Q: What does DFT (PBEsol) give for Ti3Co3Ge2Si [P-62m] (-1.5% biaxial strain in the (0001) plane)?
A: The atomic volume is 12.8 A^3/atom.

Q: What does PW91 give for SnTiSr$_2$O$_6$ [P4/mmm] (remark: doubtful: it includes the strain energy of another functional's geometry)?
A: The E$_{form}$ is -2.75 eV per atom.